Task: estimate the PBE result for monoclinic Al4P2NAs (Pm).
Answer: mean P–neighbor distance (4 nearest neighbors) 2.357 Å and mean N–neighbor distance (4 nearest neighbors) 2.071 Å